First-principles data

## P63mc 4H-SiC with 2.78% Zn occupancy of the C sublattice (1.3×10²¹ cm⁻³), periodic neutral impurity centers of 3m symmetry, hexagonal site with a first shell of 4 Si, pristine r2SCAN lattice vectors, non-SOC calculation
r²SCAN results
remark: not checked against measurements
theoretical undoped band-gap energy Eg0: 2.605 eV

## P63mc 4H-SiC with 2.78% O occupancy of the C sublattice (1.3×10²¹ cm⁻³), uncharged dopants in a regular array, each on a quasi-cubic site next to 4 silicon atoms, r2SCAN lattice as before doping, mirror-only site symmetry, SOC ignored
HSE06 on r2SCAN geometries results
remark: not checked against measurements
theoretical undoped band-gap energy Eg0: 3.137 eV

## AlP (F-43m) with Mg replacing 1.56% of the Al atoms (3.8×10²⁰ cm⁻³), periodic dopants in charge state q = 0, undoped lattice parameters from r2SCAN, w/o SOC
HSE06 on r2SCAN geometries results
remark: not checked against measurements
theoretical undoped band-gap energy Eg0: 2.286 eV

## Ge (Fd-3m) with Se on 3.12% of the Ge sites (1.4×10²¹ cm⁻³), periodic array of neutral dopants, at the undoped r2SCAN lattice, no spin-orbit coupling, conduction band edge taken at L
HSE06 on r2SCAN geometries results
remark: not checked against measurements; the band edge that is followed isn't the host's outermost in this method
theoretical undoped band-gap energy Eg0: 0.733 eV

## BN in the cubic F-43m structure with 6.25% of the N atoms replaced by Ge (5.3×10²¹ cm⁻³), periodic dopant array, charge state q = 0, cell fixed to the undoped r2SCAN lattice, local symmetry -43m, no SOC
LAK on r2SCAN geometries results
remark: not checked against measurements
theoretical undoped band-gap energy Eg0: 5.528 eV

## P63mc 4H-SiC with 6.25% Mn occupancy of the C sublattice (3.0×10²¹ cm⁻³), neutral charge state, periodic dopant images, hexagonal site coordinated by 4 Si, cell held at the pristine r2SCAN lattice, point symmetry m (Cs), SOC neglected
TASK on r2SCAN geometries results
remark: not checked against measurements
theoretical undoped band-gap energy Eg0: 2.955 eV

## BP:Si (F-43m, [Si] = 1.3×10²¹ cm⁻³, 3.12% of the B sublattice), periodic dopants in charge state q = 0, undoped lattice parameters from r2SCAN, w/o SOC
r²SCAN results
remark: not checked against measurements
theoretical undoped band-gap energy Eg0: 1.411 eV

## AlAs (F-43m) with C on 6.25% of the As sites (1.4×10²¹ cm⁻³), periodic array of neutral dopants, at the undoped r2SCAN lattice, no spin-orbit coupling
r²SCAN results
remark: not checked against measurements
theoretical undoped band-gap energy Eg0: 1.807 eV

## 2H-WSe2 (P63/mmc) with Os on 4.17% of the W sites (6.7×10²⁰ cm⁻³), bulk layered crystal, periodic array of neutral dopants, at the undoped r2SCAN+rVV10 lattice, site symmetry mm2, no spin-orbit coupling
TASK on r2SCAN+rVV10 geometries results
remark: not checked against measurements
theoretical undoped band-gap energy Eg0: 1.395 eV

## GaAlAs2 in the P-4m2 structure with 12.5% C occupancy of the Ga sublattice (1.4×10²¹ cm⁻³), ordered alloy phase, periodic dopants in the neutral charge state, undoped r2SCAN lattice vectors, spin-orbit effects omitted
r²SCAN results
remark: not checked against measurements
theoretical undoped band-gap energy Eg0: 1.448 eV

## 2H-MoTe2:I (P63/mmc, [I] = 5.4×10²⁰ cm⁻³, 2.08% of Te sites), bulk layered compound, periodic impurities in the neutral charge state, lattice vectors from r2SCAN+rVV10 before doping, SOC off
r2SCAN on r2SCAN+rVV10 geometries results
remark: not checked against measurements
theoretical undoped band-gap energy Eg0: 0.878 eV

## AlN (P63mc) with P on 2.78% of the N sites (1.3×10²¹ cm⁻³), periodic array of neutral dopants, at the undoped r2SCAN lattice, no spin-orbit coupling
TASK on r2SCAN geometries results
remark: not checked against measurements
theoretical undoped band-gap energy Eg0: 5.876 eV
theoretical HOMO–LUMO gap of the doped supercell over the sampled k-points: 5.081 eV

## SiGe (F-43m) with Mn replacing 3.12% of the Si atoms (7.3×10²⁰ cm⁻³), ordered alloy phase, periodic dopants in the neutral charge state, undoped r2SCAN lattice vectors, spin-orbit effects omitted
HSE06 on r2SCAN geometries results
remark: not checked against measurements
theoretical undoped band-gap energy Eg0: 1.091 eV

## Zr-substituted GaN (P63mc, Ga-site dopant fraction 2.78%, dopant concentration 1.2×10²¹ cm⁻³), periodic dopants in charge state q = 0, undoped lattice parameters from r2SCAN, w/o SOC
TASK on r2SCAN geometries results
remark: not checked against measurements
theoretical undoped band-gap energy Eg0: 2.987 eV

## 2H-MoTe2:Ti (P63/mmc, [Ti] = 5.4×10²⁰ cm⁻³, 4.17% of Mo sites), bulk van der Waals crystal, ordered neutral dopants, lattice fixed at undoped-host r2SCAN+rVV10 values, mm2 (C2v) site, without spin-orbit coupling
TASK on r2SCAN+rVV10 geometries results
remark: not checked against measurements
theoretical undoped band-gap energy Eg0: 1.085 eV

## Si-doped InAlP2 (P4̅m2), 1.56% Si_P, 3.4×10²⁰ cm⁻³, ordered alloy phase, periodic dopants in the neutral charge state, undoped r2SCAN lattice vectors, spin-orbit effects omitted
r²SCAN results
remark: not checked against measurements
theoretical undoped band-gap energy Eg0: 1.919 eV